With DFT (PBEsol), we obtain for the Σ13 (320)[001] symmetric tilt grain boundary in fluorite NiSi2 (remark: not checked against measurements) an excess energy of the grain boundary per unit area of 0.916 J/m^2.